r²SCAN shifted to the HSE06 gap run on Na₂Sn₂Ge₂O₇ (P3̄) finished: direct absorption edge (α = 1 μm⁻¹) = 3.80 eV, calculated absorption threshold measured from the band-gap energy = 1.05 eV, direct absorption edge (α = 10 μm⁻¹) = 3.84 eV, α_direct at λ = 589 nm = 0.00 per μm, ideal solar cell efficiency for a 0.5 μm thick absorber with direct absorption only = 0.2 %
r²SCAN shifted to the HSE06 gap run on K3NdSm2O6 (C2/m) (remark: 4f levels left out) finished: direct absorption edge (α = 1 μm⁻¹) = 5.34 eV, calculated absorption threshold measured from the band-gap energy = 0.11 eV, direct absorption edge (α = 10 μm⁻¹) = 5.55 eV, α_direct at λ = 589 nm = 0.00 per μm, ideal solar cell efficiency for a 0.5 μm thick absorber with direct absorption only = 0.0 %